* PbB4O7 (Pmn21), at 600 K: DFT (r2SCAN) phonon frequency below which 50% of the heat is carried for a grain size of 100 nm 234 cm-1, phonon frequency below which 90% of the heat is carried for a grain size of 100 nm 642 cm-1
* CuO₃Ta (No. 148), p-type carriers: HSE06+SOC (remark: The holes are so heavy that they may hop rather than move in bands, which the calculation assumes) Seebeck coefficient α for a doping density of 1e+18/cm³ at 300 K 849 μV K⁻¹, Seebeck coefficient α for a doping density of 1e+19/cm³ at 300 K 651 μV K⁻¹, Seebeck coefficient α for a doping density of 1e+20/cm³ at 300 K 452 μV K⁻¹, Seebeck coefficient α for a doping density of 1e+21/cm³ at 300 K 253 μV K⁻¹
* Li16Nb2ON8 (R-3): DFT (r2SCAN) ω_max 825 cm-1, maximum longitudinal phonon frequency at the Gamma point 815 cm-1, average phonon wavenumber 424 cm-1, Debye temperature ΘD based on the mean phonon frequency ⟨ω⟩ 814 K, largest gap in the vibrational density of states (VDOS) 29 cm-1, zero-point energy (ZPE) 78.9 meV atom⁻¹
* Ag₂BaSSe₃Sn (No. 1): r2SCAN+rVV10 shortest Sn–S bond length 2.41 Å, shortest Ag–S bond length 2.49 Å, shortest Sn–Se bond length 2.53 Å, shortest Ag–Se bond length 2.56 Å, shortest Ba–S bond length 3.34 Å
* BrIK₂ (No. 166): r2SCAN+rVV10 rms thermal displacement of K atoms parallel to c at 298 K 0.172 Å, rms thermal displacement of K atoms normal to the c axis at 298 K 0.172 Å, rms thermal displacement of I atoms parallel to c at 298 K 0.168 Å, rms thermal displacement of I atoms normal to the c axis at 298 K 0.169 Å, rms thermal displacement of Br atoms parallel to c at 298 K 0.170 Å, rms thermal displacement of Br atoms normal to the c axis at 298 K 0.168 Å
* CdGe₂P₄Zn (No. 82): DFT (r2SCAN) ν of the strongest IR band 350 cm-1, intensity of the strongest IR band 731 km/mol, total IR intensity 2152 km/mol, max. polar LO freq. 399 cm-1
* antifluorite dirubidium selenide (No. 225), conduction-band electrons: HSE06+SOC (PF/τ)_max (300 K) 2.4 ×10¹⁰ W/(m K² s), (PF/τ)_max (600 K) 6.6 ×10¹⁰ W/(m K² s), (PF/τ)_max (900 K) 12 ×10¹⁰ W/(m K² s)
* B₄Ta₃ (No. 71): DFT (r2SCAN) average linear thermal expansivity at T = 300 K 5.2 ×10⁻⁶ K⁻¹, linear thermal expansivity α averaged over the range 300–1000 K 6.6 ×10⁻⁶ K⁻¹, αL (full QHA, 300 K) 5.4 ×10⁻⁶ K⁻¹, Grüneisen parameter γ at 300 K 1.66, thermal pressure slope αV·KT at 300 K 4.7 MPa/K, relative volume increase due to zero-point motion 0.61 % of volume
* sodium metagallate (NaGaO₂) (No. 166), 300 K: DFT (r2SCAN) frequency ω at which the normalized cumulative κL reaches 50% 120 cm-1, frequency ω at which the normalized cumulative κL reaches 90% 260 cm-1
* Nb5Si3B (P63/mcm): DFT (r2SCAN) superconducting critical temperature Tc at μ* = 0.10 2.5 K, superconducting critical temperature Tc at μ* = 0.16 0.62 K
* AsBaFZn (No. 129): DFT (r2SCAN) average linear thermal expansivity at T = 300 K 16.3 ×10⁻⁶ K⁻¹, linear thermal expansivity α averaged over the range 300–1000 K 16.8 ×10⁻⁶ K⁻¹, αL (full QHA, 300 K) 17.7 ×10⁻⁶ K⁻¹, Grüneisen parameter γ at 300 K 1.44, thermal pressure slope αV·KT at 300 K 2.6 MPa/K, relative volume increase due to zero-point motion 0.54 % of volume
* Ca2InTaO6 (P21/c): DFT (r2SCAN) centroid of the Ca-projected phonon DOS 211 cm-1, centroid of the In-projected phonon DOS 183 cm-1, centroid of the Ta-projected phonon DOS 180 cm-1, centroid of the O-projected phonon DOS 417 cm-1
* Fe₃F₈·2H₂O (No. 2): r2SCAN+U (remark: without LO-TO splitting) maximum zone-center phonon frequency (no LO-TO splitting) 3647 cm-1
* β-quartz beryllium difluoride, conduction-band electrons: HSE06+SOC Seebeck coefficient α for a doping density of 1e+18/cm³ at 900 K -584 μV K⁻¹, Seebeck coefficient α for a doping density of 1e+19/cm³ at 900 K -387 μV K⁻¹, Seebeck coefficient α for a doping density of 1e+20/cm³ at 900 K -198 μV K⁻¹
* AgIrO₈S₂ (No. 12), conduction-band electrons: HSE06+SOC Seebeck coefficient α for a doping density of 1e+18/cm³ at 600 K -783 μV K⁻¹, Seebeck coefficient α for a doping density of 1e+19/cm³ at 600 K -585 μV K⁻¹, Seebeck coefficient α for a doping density of 1e+20/cm³ at 600 K -386 μV K⁻¹, Seebeck coefficient α for a doping density of 1e+21/cm³ at 600 K -185 μV K⁻¹
* As₄Fe (No. 20): DFT (r2SCAN) ν of the strongest IR band 306 cm-1, intensity of the strongest IR band 689 km/mol, total IR intensity 2537 km/mol, max. polar LO freq. 342 cm-1
* BiInPd₂Zr₂ (No. 122): HSE06+SOC intrinsic electrical conductivity divided by the relaxation time at 300 K 6.4e-05 ×10¹⁸ per Ω m s, intrinsic electrical conductivity divided by the relaxation time at 600 K 0.045 ×10¹⁸ per Ω m s, intrinsic electrical conductivity divided by the relaxation time at 900 K 0.51 ×10¹⁸ per Ω m s
* β-Li3TaO4 (C2/c): DFT (r2SCAN) ω_max 831 cm-1, maximum longitudinal phonon frequency at the Gamma point 831 cm-1, average phonon wavenumber 378 cm-1, Debye temperature ΘD based on the mean phonon frequency ⟨ω⟩ 726 K, largest gap in the vibrational density of states (VDOS) 16 cm-1, zero-point energy (ZPE) 70.4 meV atom⁻¹
* BiGeO₆Sb (No. 149): DFT (r2SCAN) (remark: signs depend on the cell's orientation) Pockels coefficient r22 0.56 pm/V, Pockels coefficient r41 -0.11 pm/V
* Ag2BeSnSe4 (I-4): r2SCAN and r2SCAN+rVV10 (remark: signs depend on the cell's orientation) ionic contribution to the Pockels coefficient r41 -1.65 pm/V, ionic contribution to the Pockels coefficient r63 -0.89 pm/V, ionic contribution to the Pockels coefficient r13 -0.11 pm/V, ionic contribution to the Pockels coefficient r51 0.14 pm/V
* Er₂S₄Sr (No. 62): DFT (r2SCAN) Sr RMS displacement per axis at 0 K 0.044 Å, Er RMS displacement per axis at 0 K 0.034 Å, S RMS displacement per axis at 0 K 0.051 Å
* strontium metasilicate (SrSiO₃) (No. 221), 300 K: DFT (r2SCAN) 100 × F_cubic/F_harmonic at classical thermal displacements 11, four-phonon share of heat-carrying phonon scattering in per cent 5, percentage contribution of tunneling to thermal conductivity 3
* platinum (Pt) (No. 225), 300 K: DFT (r2SCAN) median mean free path of heat-carrying phonons 8.2 nm, median group speed of heat-conducting phonon modes 1.9 km s⁻¹, median phonon lifetime (heat-carrying modes) 3.6 ps
* BCuSSe (No. 24), conduction-band electrons: r2SCAN+SOC Seebeck coefficient α for a doping density of 1e+18/cm³ at 300 K -481 μV K⁻¹, Seebeck coefficient α for a doping density of 1e+19/cm³ at 300 K -286 μV K⁻¹, Seebeck coefficient α for a doping density of 1e+20/cm³ at 300 K -116 μV K⁻¹, Seebeck coefficient α for a doping density of 1e+21/cm³ at 300 K -30 μV K⁻¹